Computed values

When Mo1 S4 W1 [P-6m2] (-1% uniaxial strain parallel to [11-20]) is calculated with GFN1-xTB (tight binding) (remark: doubtful: it relaxed to a cell whose proportions differ from the given one's by over 8%), the mean electron effective mass is 0.87 m_e.

We ran GFN1-xTB (tight binding) on Mo3 S6 Se2 W1 [Cm] (pressure: 2 GPa) (remark: doubtful: it relaxed to a cell whose proportions differ from the given one's by over 8%) and found that its mean electron effective mass is 0.96 m_e.

When a two-dimensional structure of In1 Sb1 Se1 Te2 is calculated with DFT-PBEsol (remark: doubtful), the mean electron effective mass is 0.26 m_e.

When Hf2SnSiO8 [I-4m2] (+3% biaxial strain in the (001) plane, other dimensions held) is calculated with DFT (LDA), the mean electron effective mass is 0.56 m_e.